Computed values

At the TASK on r2SCAN+rVV10 geometries level, a shorted FeCAP made of (001)-oriented Pca21 Hf₀.₅Zr₀.₅O₂ and W(110) electrodes (ordered-alloy slab of 8 cation planes, bcc W strained to fit the slab, abrupt single-domain approximation, polarization with respect to cubic fluorite, 1/2 F introduced per terminating cation at the upper interface) (remark: not checked against measurements; such voltages were far off in lab checks, mostly with the wrong sign) shows a built-in potential V_bi (n-type Schottky barrier at the top electrode minus that at the bottom, at D = 0) of -0.03 V.